KTaO3 (Pm-3m), -2.4% biaxial strain in the (001) plane; DFT-PBEsol; energy relative to the unstrained cell 25.85 meV/atom; mean in-plane stress, positive in tension -14.03 GPa
zinc-blende InP (F-43m), +1.5% biaxial strain in the (111) plane, other dimensions held; DFT-PBE; energy relative to the unstrained cell 4.639 meV/atom; mean in-plane stress, positive in tension 2.088 GPa
β-SiC, [110] axis strained uniaxially by +1.6%; EDIP (force field); energy relative to the unstrained cell 3.065 meV/atom; uniaxial stress, positive in tension 5.840 GPa
BeCdSSe (P3m1, trigonal), -3.6% isotropic strain within the (0001) plane; DFT-PBEsol; energy relative to the unstrained cell 19.65 meV/atom; mean in-plane stress, positive in tension -4.345 GPa
zinc-blende AlP (F-43m, cubic), +2% (001) biaxial strain, out-of-plane dimension fixed; MACE-MPA-0 (machine-learned potential); energy relative to the unstrained cell 10.50 meV/atom; mean in-plane stress, positive in tension 3.931 GPa
AlBN2 (R3m, rhombohedral), -3% (11-20) biaxial strain, out-of-plane dimension fixed; PET-OMAD-S (machine-learned potential); energy relative to the unstrained cell 31.82 meV/atom; mean in-plane stress, positive in tension -22.15 GPa
TiSiC2 (P3m1, trigonal), [1-100] axis strained uniaxially by +2%; DFT-r2SCAN; energy relative to the unstrained cell 3.834 meV/atom; uniaxial stress, positive in tension 5.375 GPa
hcp Y (P63/mmc, hexagonal), +0.5% isotropic strain within the (0001) plane; MEAM (force field); energy relative to the unstrained cell 0.436 meV/atom; mean in-plane stress, positive in tension 0.420 GPa
α-Sn (Fd-3m), +2.4% biaxial strain in the (111) plane; GFN1-xTB (tight binding); energy relative to the unstrained cell 12.71 meV/atom; mean in-plane stress, positive in tension 2.397 GPa
cassiterite (SnO2), -3% (001) biaxial strain, out-of-plane dimension fixed; revTPSS; energy relative to the unstrained cell 33.79 meV/atom; mean in-plane stress, positive in tension -13.95 GPa
In (I4/mmm), +1.5% biaxial strain in the (110) plane; PBE+D4 (remark: doubtful); energy relative to the unstrained cell 0.837 meV/atom
w-BN, -3.6% (10-10) biaxial strain, out-of-plane dimension fixed; DFT-PBEsol; energy relative to the unstrained cell 55.12 meV/atom; mean in-plane stress, positive in tension -44.86 GPa